Computed values

We ran r2SCAN on an excess electron self-trapped as a small polaron in α-elemental boron (remark: no self-trapped carrier was found) and found that its self-trapping energy is 0.00 eV.